HfV₃Si₄ (Pm, No. 6); PBEsol; mean distance from the V site to its 7 nearest neighbours 2.541 Å
lutetium vanadate (LuVO₄) (P2₁, No. 4); PBE; mean distance from the V site to its 7 nearest neighbours 2.082 Å